Calculated properties

CsAu3S2 [P-3m1], gap: HSE06, wavelength: 1550, thickness: 500; r²SCAN+rVV10 with independent particles and HSE06's gap, at 1550 nm; refractive index n at 1550 nm (below the direct band gap): 2.46; refractive-index anisotropy Δn at 1550 nm (when below the direct energy gap): 0.237
Hg3Te2I2 [C2]; HSE06; calculated Eg^dir: 2.43 eV [experiment: Hg3Te2I2 (C2/c): band gap 1.93 eV (direct)]
Tl2AgAuCl4 [P42/mcm]; r²SCAN+rVV10; cell volume per atom: 25.6 Å3/atom
Ni2MnF8 [P-1]; r²SCAN+rVV10; cell volume per atom: 11.6 Å3/atom